First-principles data

According to hybrid DFT (HSE06), Re replacing As in α-As2Te3 (4i site, CN = 6 (Te), mean d = 2.87 Å) (remark: this charge state isn't settled) has a shortest Re–As separation, defect charge -2 of 2.42 Å and a displacement of Re from the lattice site in charge state -2 of 0.60 Å.

According to DD-RSH-CAM, Re on Al's site in CuAu-ordered GaAlAs2 (P-4m2) (an ordered alloy) has a shortest Re–As separation, defect charge -1 of 2.39 Å and a displacement of Re from the lattice site in charge state -1 of 0.11 Å.